DFT results

compound & case & theory & remark & Hirshfeld charge on the Bi atom [e] & least positive Hirshfeld charge on one vinyl ligand [e] & most positive Hirshfeld charge on one vinyl ligand [e] & Hirshfeld spin population on the Bi atom & lowest Hirshfeld spin population on one vinyl ligand & highest Hirshfeld spin population on one vinyl ligand \\
\hline
gaseous Bi(vinyl)3⁻ & doublet, anion of: trivinylbismuth & ωB97X-D3(BJ) & the ion is at best metastable & 0.10 & -0.41 & -0.31 & 0.47 & 0.09 & 0.23 \\